Simulation summary

PBEsol on HSE06 geometries predicts that Hf on Mg's site in MgO (Fm-3m) (charge 0, spin 1, about C2h symmetry, nucleus: Mg with 6 O at 2.10 to 2.18 Å, 2.95 Å from the atom with the most spin, mean of 2 alike) (remark: another electronic state than HSE06's; not a gapped ground state in this method) has an e²qQ/h for ²⁵Mg of -3.01 MHz and an integrated spin magnetization in the atom's Voronoi volume of 0.038 electrons.